Crystal & Case & Method & Remark & Result \\
\hline
a vacancy of Si in free-standing monolayer MoSi2N4 & - & r²SCAN+rVV10 + SOC & an unsure charge correction; such values missed their lab check & trap level E$_t$ − E$_v$ (-/2-) 1.01 eV; trap depth E$_c$ − E$_t$ (-/2-) 0.90 eV; CTL (-1/-2) w.r.t. vacuum -4.47 eV \\
amorphous SiO$_2$ film surface with an areal OH density of 4.1/nm² & reaction O-H* + HfCp2Cl2 → O-Hf(C5H5)Cl2* + CpH (HfCp2Cl2 = dichlorobis(cyclopentadienyl)hafnium) at a full inhibitor layer of (dimethylamino)trimethylsilane (bound by SiMe3(NMe2) + H* → SiC3H9* + C2H7N; 2.8 per nm²), less one molecule per cell,, 10 Pa gas pressure, 1.45 nm² cell & transition-state theory on HSE06-D3(BJ)//r²SCAN+rVV10 & not checked against measurements; one patch of a glass that a learned potential made; the slab has a lower form; with estimated vibrations & common logarithm of the net per-site reaction rate in s⁻¹ at 150 °C, competition from other reactions ignored -17.6; common logarithm of the net per-site reaction rate in s⁻¹ at 250 °C, competition from other reactions ignored -14.9; common logarithm of the net per-site reaction rate in s⁻¹ at 350 °C, competition from other reactions ignored -13.0 \\
MoO$_2$(NH$_3$)Cl/β-Mo$_2$N(001) (mixed Mo/N termination) & - & rev-vdW-DF2 & some starts fell apart, so it may be short-lived & longest intra-adsorbate Mo-O bond length 1.86 Å \\
amorphous In-Ga-Zn-O (In:Ga:Zn = 3:1:1) & O atom (bonded to 3 In; to 4 In without the defect; 3.29 Å from the defect) at an O vacancy holding one H (charge +1; as H on metal; the missing O was bonded to 3 In and 1 Ga; nearest metals Ga at 1.7 Å, In at 2.3 Å, In at 2.6 Å, In at 2.7 Å and In at 3.3 Å) & r2SCAN & such values missed their lab check; a learned potential made the glass; the sign means little, as η is near 1 & C_Q (e²qQ/h) of ¹⁷O -4.58 MHz; asymmetry parameter η of the electric field gradient tensor 0.95 \\
Al(CH$_3$CH(CH$_2$)CH$_3$)2Br* on Al$_3$Sc(111) with mixed Al/Sc termination & - & rev-vdW-DF2 & - & minimum Al-Al bond length between adsorbate and surface 2.85 Å; d$_{min}$(Al–Sc), adsorbate Al to surface Sc 3.31 Å; d$_{min}$(Br–Sc), adsorbate Br to surface Sc 2.68 Å; adsorbate Al–Br bond length 2.51 Å; adsorbate Al–C bond length 2.01 Å; max. C-C bond length (adsorbate) 1.54 Å \\
fully Si–OH terminated 4H-SiC(0001) (one OH per top Si) after F replaces 6.1 × 10¹⁴ OH per cm² & reaction OH(surface) + HF(g) → F(surface) + H2O(g), surface area of 0.98 nm² per cell & r²SCAN+rVV10 & this method missed its lab check on metals; on the hexagonally stacked one of this polytype's two terraces; the starting surface has a lower form & avg. reaction energy, zero to current coverage -0.24 eV; ΔE$_r$ averaged over the coverage interval starting at 3.1 nm⁻² and ending at this coverage -0.24 eV \\
amorphous TiO$_2$ film surface with an areal OH density of 4.1/nm² & reaction Ru(tmm)(CO)3 → Ru(tmm)(CO)2* + CO (Ru(tmm)(CO)3 = tricarbonyl(trimethylenemethane)ruthenium) at a full inhibitor layer of butylphosphonic acid (bound by BuPO3H2 + OH* → PC4H10O3* + H2O; 3.4 per nm²), 10 Pa gas pressure, 1.46 nm² cell & transition-state theory on HSE06-D3(BJ)//r²SCAN+rVV10 & not checked against measurements; one patch of a glass that a learned potential made; with estimated vibrations & common logarithm of the net per-site reaction rate in s⁻¹ at 150 °C, competition from other reactions ignored -21.8; common logarithm of the net per-site reaction rate in s⁻¹ at 250 °C, competition from other reactions ignored -17.8; common logarithm of the net per-site reaction rate in s⁻¹ at 350 °C, competition from other reactions ignored -15.1 \\
amorphous HfO2 with 6.7 OH per nm² & reaction [CH3S]* + Hf(NMe2)4 → NMe2* + [CH3S]Hf(NMe2)3 (Hf(NMe2)4 = tetrakis(dimethylamido)hafnium) at a full inhibitor layer of methanethiol (bound by MeSH + OH* → CH3S* + H2O; 3.3 per nm²), less one molecule per cell,, 1.19 nm² cell, gas at 10 Pa & transition-state theory on rev-vdW-DF2//r²SCAN+rVV10 & not checked against measurements; from a constrained structure, not a true saddle; one patch of a glass that a learned potential made; the products lie above the transition state; with estimated vibrations & decadic logarithm of the rate coefficient in s⁻¹ for reaction out of the adsorbed state at 250 °C 6.6 \\